Simulation summary

DFT-LDA predicts that a neutral hydrogen interstitial (Hᵢ) in Cs₂TiP₂ (Ibam) (30 atoms per supercell, pure elements as reference) (remark: doubtful: it includes the strain energy of another functional's geometry) has a ΔE_f of 0.20 eV.

vdW-DF2 predicts that VIr2 (I41/amd) (remark: doubtful: it includes the strain energy of another functional's geometry) has a ΔH_f of -0.31 eV atom⁻¹.

r2SCAN+SOC predicts that the (11-20) IrRhZn₄Si₂ surface (P-6m2) (slab thickness = 10.1 Å) (remark: doubtful: the cell's symmetry or starting geometry may have kept it from a lower structure) has a work function Φ of 4.82 eV.

r²SCAN predicts that the (1 0 0) Rb₂PdH₄ surface (P4₂/mnm) (slab thickness = 8.7 Å) has an ionization potential of 4.51 eV.